Q: What does PET-MAD-S 1.6 (machine-learned potential) give for MgZn3TeSe3 (space group Pm)?
A: The VRH shear modulus G is 24.43 GPa, the polycrystalline Young's modulus (Hill) is 63.46 GPa, the Hill-averaged Poisson ratio is 0.299, the vL (polycrystal) is 4.191 km s⁻¹, the transverse elastic wave velocity in the polycrystal is 2.244 km s⁻¹ and the Debye temperature ΘD from the average sound velocity is 255.1 K.

Task: estimate the PET-MAD-S 1.6+D3(BJ) (machine-learned potential) result for NaIBr6 (space group R-3).
Answer: VRH shear modulus G 7.70 GPa, polycrystalline Young's modulus (Hill) 20.05 GPa, C11 28.59 GPa, C12 10.31 GPa, C13 11.45 GPa and C33 28.10 GPa

Q: What does PET-MAD-S 1.6 (machine-learned potential) give for K2SnZn2Te4 (space group C2/m)?
A: The VRH shear modulus G is 12.49 GPa, the polycrystalline Young's modulus (Hill) is 31.05 GPa, the Hill-averaged Poisson ratio is 0.243, the vL (polycrystal) is 2.793 km s⁻¹, the transverse elastic wave velocity in the polycrystal is 1.626 km s⁻¹ and the Debye temperature ΘD from the average sound velocity is 167.9 K.

Task: estimate the SevenNet-l3i5 (machine-learned potential) result for MnAs4 (space group P-1) (remark: doubtful).
Answer: VRH shear modulus G 29.89 GPa, polycrystalline Young's modulus (Hill) 79.89 GPa, highest phonon frequency at q = 0 for the cell used in the calculation 278.3 cm-1, Hill-averaged Poisson ratio 0.337, vL (polycrystal) 4.487 km s⁻¹ and transverse elastic wave velocity in the polycrystal 2.227 km s⁻¹

Task: estimate the GGA-PBEsol result for Rb2KInI3Br (space group Pm).
Answer: VRH shear modulus G 5.87 GPa, polycrystalline Young's modulus (Hill) 15.36 GPa, highest phonon frequency at q = 0 for the cell used in the calculation 116.7 cm-1, E_mix (ref. Rb2KInBr4 and Rb2KInI4, both P2/m) 3.036 meV per atom, Hill-averaged Poisson ratio 0.308 and vL (polycrystal) 2.362 km s⁻¹

Q: What does PET-OMAD-S (machine-learned potential) give for Sn7Si9 (space group R3m)?
A: The VRH shear modulus G is 24.22 GPa, the polycrystalline Young's modulus (Hill) is 63.95 GPa, the C11 is 92.97 GPa, the C12 is 40.70 GPa, the C13 is 38.56 GPa and the C33 is 112.9 GPa.

Q: What does GGA-PBEsol give for In2Ga2AlAs5 (space group R3m)?
A: The VRH shear modulus G is 33.32 GPa, the polycrystalline Young's modulus (Hill) is 84.90 GPa, the C11 is 111.7 GPa, the C12 is 40.47 GPa, the C13 is 33.90 GPa and the C33 is 123.9 GPa.

Task: estimate the GGA-PBEsol result for LiCuSc2S4 (space group I-42m).
Answer: VRH shear modulus G 11.66 GPa, polycrystalline Young's modulus (Hill) 32.70 GPa, C11 69.56 GPa, C12 55.27 GPa and C13 49.63 GPa